Simulation summary

With rigid-ion Morse (force field), we obtain for ordered Sn₀.₅Ge₀.₅O₂ (Cmmm) (+3% biaxial strain in the (010) plane, other dimensions held) an energy relative to the unstrained cell of 37.56 meV/atom and a mean in-plane stress, positive in tension of 17.44 GPa.

With PET-MAD-S 1.6 (machine-learned potential), we obtain for AlN (+1% uniaxial strain along [11-20]) an energy relative to the unstrained cell of 1.104 meV/atom and a uniaxial stress, positive in tension of 3.297 GPa.

With PBE+D3(BJ), we obtain for ZrCl₄ (P2/c) (-1.5% uniaxial strain along [010]) an energy relative to the unstrained cell of 0.439 meV/atom and a uniaxial stress, positive in tension of -0.237 GPa.

Calculations on Mg₆ZnO₇ (R3̄m) (+2.4% biaxial strain in the (0001) plane, other dimensions held) with rigid-ion Morse (force field) yield an energy relative to the unstrained cell of 13.16 meV/atom and a mean in-plane stress, positive in tension of 8.764 GPa.

With DFT-PBEsol, we obtain for NiCuAl₂ (P4/mmm) (+3% uniaxial strain along [001]) (remark: doubtful) an energy relative to the unstrained cell of 2.176 meV/atom.

Calculations on Ag₄AlVO₆ (F222) (+2% uniaxial strain along [010]) with PET-OMat-S (machine-learned potential) yield an energy relative to the unstrained cell of 0.643 meV/atom and a uniaxial stress, positive in tension of 0.916 GPa.

With PET-OMat-S+D3(BJ) (machine-learned potential), we obtain for WMoSe4 (P-6m2) (-0.8% biaxial strain in the (0001) plane) an energy relative to the unstrained cell of 1.735 meV/atom and a mean in-plane stress, positive in tension of -1.773 GPa.

Calculations on CdCuAl₄O₈ (F4̄3m) (+2% biaxial strain in the (001) plane) with SevenNet-0 (machine-learned potential) yield an energy relative to the unstrained cell of 3.635 meV/atom and a mean in-plane stress, positive in tension of 2.824 GPa.

With PET-OMat-S (machine-learned potential), we obtain for Hf₂Zr₂N₃ (R3m) (+1.6% biaxial strain in the (0001) plane, other dimensions held) an energy relative to the unstrained cell of 10.23 meV/atom and a mean in-plane stress, positive in tension of 7.223 GPa.

With PET-OMat-S (machine-learned potential), we obtain for Ag₆InSn (P4/mmm) (+3% biaxial strain in the (001) plane, other dimensions held) an energy relative to the unstrained cell of 14.63 meV/atom and a mean in-plane stress, positive in tension of 3.660 GPa.

With PET-OMat-S (machine-learned potential), we obtain for CrW2CN2 (Amm2) (+1% uniaxial strain along [100]) an energy relative to the unstrained cell of 2.233 meV/atom and a uniaxial stress, positive in tension of 7.306 GPa.

With rigid-ion Morse (force field), we obtain for Mg3ZnO4 (Cmmm) (-1.2% biaxial strain in the (001) plane) an energy relative to the unstrained cell of 3.029 meV/atom and a mean in-plane stress, positive in tension of -4.368 GPa.

Calculations on a sheet of GeSe (+0.8% biaxial strain in its plane) with PW91 yield an energy relative to the unstrained cell of 0.648 meV/atom and a mean in-plane stress, positive in tension of 0.410 N/m.

With PET-MAD-S 1.6 (machine-learned potential), we obtain for PbSiGe₂ (P4̄m2) (+1% uniaxial strain along [110]) an energy relative to the unstrained cell of 0.430 meV/atom and a uniaxial stress, positive in tension of 0.555 GPa.

Calculations on β-Y₂Si₂O₇ (C2/m) (+1.5% uniaxial strain along [010], other dimensions held) with MACE-MPA-0 (machine-learned potential) yield an energy relative to the unstrained cell of 1.718 meV/atom and a uniaxial stress, positive in tension of 2.751 GPa.

With DFT-PBEsol, we obtain for ordered W₀.₃₇₅Mo₀.₆₂₅ (C2) (-2.4% biaxial strain in the (001) plane) (remark: doubtful) an energy relative to the unstrained cell of 30.46 meV/atom.

With SevenNet-0 (machine-learned potential), we obtain for ordered GeSe₀.₅Te₀.₅ (Cm) (-0.75% uniaxial strain along [010]) an energy relative to the unstrained cell of 0.202 meV/atom and a uniaxial stress, positive in tension of -0.330 GPa.

Calculations on ScBa₂NbO₆ (P4/mmm) (+4.5% biaxial strain in the (001) plane) with PET-MAD-S 1.6 (machine-learned potential) yield an energy relative to the unstrained cell of 51.17 meV/atom and a mean in-plane stress, positive in tension of 12.11 GPa.

With PET-OMat-S (machine-learned potential), we obtain for HfWTi₃C₅ (R3m) (-1.5% biaxial strain in the (0001) plane, other dimensions held) an energy relative to the unstrained cell of 10.05 meV/atom and a mean in-plane stress, positive in tension of -10.25 GPa.

With DFT-PBEsol, we obtain for CuNi₃In₂ (P6̄m2) (+1% biaxial strain in the (0001) plane, other dimensions held) an energy relative to the unstrained cell of 2.189 meV/atom.

Calculations on MnFeNi₆ (Fm3̄m) (-2.25% biaxial strain in the (001) plane) with MEAM (force field) yield an energy relative to the unstrained cell of 8.277 meV/atom and a mean in-plane stress, positive in tension of -5.440 GPa.

With PET-MAD-S 1.6 (machine-learned potential), we obtain for AlBN₂ (P3m1) (+2% biaxial strain in the (0001) plane, other dimensions held) an energy relative to the unstrained cell of 12.14 meV/atom and a mean in-plane stress, positive in tension of 11.30 GPa.

With CHGNet 0.3.0 (machine-learned potential), we obtain for BaCoSO (Cmcm) (+1.5% uniaxial strain along [010]) an energy relative to the unstrained cell of 0.334 meV/atom and a uniaxial stress, positive in tension of 0.345 GPa.

With PET-OMat-S (machine-learned potential), we obtain for Sc₈InGaAl₂N₁₂ (P1̄) (-4.5% biaxial strain in the (001) plane) an energy relative to the unstrained cell of 71.03 meV/atom and a mean in-plane stress, positive in tension of -24.80 GPa.

Calculations on KFeF3 (P4/mmm) (+1.5% shear strain between [001] and [110]) with PET-OMat-S (machine-learned potential) yield an energy relative to the unstrained cell of 0.243 meV/atom and a shear stress of 0.338 GPa.

Calculations on GeSiN₂O (P2₁) (+2% biaxial strain in the (100) plane, other dimensions held) with DFT (LDA) yield an energy relative to the unstrained cell of 8.159 meV/atom and a mean in-plane stress, positive in tension of 5.290 GPa.

Calculations on ZrPdSn (F-43m) (-0.75% biaxial strain in the (111) plane) with MACE-MPA-0 (machine-learned potential) yield an energy relative to the unstrained cell of 1.526 meV/atom and a mean in-plane stress, positive in tension of -1.519 GPa.

Calculations on Fe₃Co₅ (Pmm2) (-0.8% biaxial strain in the (010) plane) with PET-OMat-S (machine-learned potential) yield an energy relative to the unstrained cell of 3.244 meV/atom and a mean in-plane stress, positive in tension of -6.844 GPa.

Calculations on ordered Ta₀.₅Nb₀.₅P (Imm2) (-3% biaxial strain in the (010) plane) with DFT-PBEsol yield an energy relative to the unstrained cell of 30.18 meV/atom and a mean in-plane stress, positive in tension of -10.61 GPa.

With SevenNet-l3i5+D3(BJ) (machine-learned potential), we obtain for SrPbTi₂O₆ (Amm2) (-1% biaxial strain in the (001) plane) an energy relative to the unstrained cell of 1.973 meV/atom and a mean in-plane stress, positive in tension of -2.399 GPa.

With MACE-MPA-0 (machine-learned potential), we obtain for ZrO₂ (Pca2₁) (+0.75% uniaxial strain along [001]) an energy relative to the unstrained cell of 0.659 meV/atom and a uniaxial stress, positive in tension of 2.389 GPa.

Calculations on ScAlO3 (R32) (+1.5% biaxial strain in the (10-10) plane) with DFT-PBE yield an energy relative to the unstrained cell of 4.783 meV/atom and a mean in-plane stress, positive in tension of 5.096 GPa.